crystal & symmetry & case & theory & remark & result \\
\hline
Mn5Ga6 & Immm & (001) surface, 11.8 Å film & PBEsol+DMFT & - & calculated band gap E_g 0.00 eV \\
V3Mo8 & C2/m & (100) surface, 14.1 Å film & HSE06 & - & calculated band gap E_g 0.00 eV \\
AgBS2 & I-42d & - & r2SCAN & - & electron band mass 0.37 m_0 \\
Ag3In2GaSe6 & C2, no. 5 & - & PET-OMat-S (machine-learned potential) & - & incompressibility 46 GPa \\
Fe6Pt2PdNi & P4mm, no. 99 & - & PBEsol & - & DOS near E_F (about ±0.4 eV) 0.938 states/eV per atom; spin polarisation in the vicinity of the Fermi level -34.45 %; maximum site-projected spin moment 2.945 μ_B \\
wolframite-type scandium tantalate & - & Re(Sc), substituted fraction x = 1/4 & LDA & - & net spin magnetisation per cell 2 μ_B; maximum site-projected spin moment 1.439 μ_B \\
Pt5Ge2 & C2/c & (100) surface, 10.7 Å film & HSE06 & - & calculated band gap E_g 0.00 eV \\
V5MnSi2 & P-4m2 & neutral V vacancy (site 2 of 2), 32-atom cell, from the pure elements & PBEsol & - & formation energy E_f 2.98 eV \\
Pt3Pd2 & I4/mmm, no. 139 & (110) surface, 5.8 Å thick & r2SCAN & - & work function Φ 5.44 eV \\
Ag4Al3 & I4/mmm, no. 139 & - & r2SCAN+D4 & - & calculated band gap E_g 0.00 eV \\
ZrAu3 & Pmmn, no. 59 & (100) surface, 12.0 Å thick & r2SCAN+SOC & - & work function Φ 4.69 eV \\
Rh2Si & Pnma, no. 62 & - & HSE06 & doubtful: it includes the strain energy of another functional's geometry & enthalpy of formation -0.92 eV atom⁻¹ \\